Crystal, System, Theory, Remark, Length of the breaking B-H bond in the transition state [angstrom], "Transition-state imaginary-mode wavenumber with immobile slab atoms, sign dropped [cm-1]", net adsorbate charge at the transition state from Bader analysis [e], ZPE correction to the forward barrier [eV]
BH3* → BH2* + H* on acac-precovered Mo(321) (1.8 acac/nm²), "1.67 nm² cell, acac: acetylacetonate", rev-vdW-DF2, the layer has a lower arrangement that the search missed, 1.70, 537, -0.96, -0.06